Relaxed structures from a DFT study of the reaction AlI3* → AlI2* + I* on Al-terminated Al3Ti(110) precovered with 8.6 Br per nm²

They can include metastable forms and reference structures, such as a clean host or a free molecule. Learned potentials proposed many of the starting structures, and made any amorphous part.

A slab (Al66Br12Ti18), relaxed in rev-vdW-DF2 with the first 48 atoms held:
96
Lattice="10.842 0 0 -2.7105 12.9145 0 0 0 27.5" pbc="T T F"
Al 1.355 2.152 6
Al 4.066 2.152 6
Al 6.776 2.152 6
Al 9.487 2.152 6
Al -1.355 6.457 6
Al 1.355 6.457 6
Al 4.066 6.457 6
Al 6.776 6.457 6
Al -1.355 10.762 6
Al 1.355 10.762 6
Al 4.066 10.762 6
Al 6.776 10.762 6
Al 0 0 7.355
Ti 2.711 0 7.355
Al 5.421 0 7.355
Ti 8.132 0 7.355
Ti 0 4.305 7.355
Al 2.71 4.305 7.355
Ti 5.421 4.305 7.355
Al 8.132 4.305 7.355
Al 0 8.61 7.355
Ti 2.711 8.61 7.355
Al 5.421 8.61 7.355
Ti 8.131 8.61 7.355
Al 1.355 2.152 8.71
Al 4.066 2.152 8.71
Al 6.776 2.152 8.71
Al 9.487 2.152 8.71
Al -1.355 6.457 8.71
Al 1.355 6.457 8.71
Al 4.066 6.457 8.71
Al 6.776 6.457 8.71
Al -1.355 10.762 8.71
Al 1.355 10.762 8.71
Al 4.066 10.762 8.71
Al 6.776 10.762 8.71
Ti 0 0 10.066
Al 2.711 0 10.066
Ti 5.421 0 10.066
Al 8.132 0 10.066
Al 0 4.305 10.066
Ti 2.71 4.305 10.066
Al 5.421 4.305 10.066
Ti 8.132 4.305 10.066
Ti 0 8.61 10.066
Al 2.711 8.61 10.066
Ti 5.421 8.61 10.066
Al 8.131 8.61 10.066
Al 9.488 2.137 11.402
Al 1.381 2.178 11.448
Al 4.098 2.17 11.357
Al -1.347 6.448 11.381
Al 1.368 6.487 11.397
Al 6.755 6.455 11.356
Al -1.39 10.733 11.396
Al 1.334 10.77 11.38
Al 4.05 10.761 11.399
Al 4.047 6.475 11.502
Al 6.758 10.743 11.494
Al 6.793 2.15 11.564
Ti 8.113 8.581 12.735
Ti -0.039 4.32 12.828
Ti 5.352 4.368 12.776
Al -0.019 8.61 12.834
Ti 2.675 8.641 12.766
Al 5.396 8.605 12.81
Ti 5.4 12.812 12.805
Ti -0.005 12.881 12.811
Al 2.683 4.359 12.866
Al 8.111 4.36 12.888
Al 8.099 12.85 12.915
Al 2.698 12.9 12.877
Al 3.939 2.159 13.909
Al 1.157 6.429 14.042
Al 6.676 6.498 14.023
Al 1.41 10.739 14.022
Al -1.2 10.818 14.017
Al 9.241 2.044 14.059
Al 1.101 2.098 14.088
Al 9.363 6.526 14.094
Al 4.116 10.663 14.108
Al 6.563 11.752 15.033
Al 7.062 0.692 15.117
Br 5.806 3.044 15.152
Al 4.371 5.451 15.188
Br 8.055 9.51 15.232
Br 2.891 7.562 15.322
Br 0.577 3.988 15.58
Br 2.676 1.078 15.747
Br -0.585 7.019 16.294
Br 8.662 2.385 16.423
Br 4.937 10.096 16.356
Br 6.397 6.575 16.453
Br 7.794 12.421 16.917
Br 5.791 0.065 16.968
Br 3.524 4.65 17.215
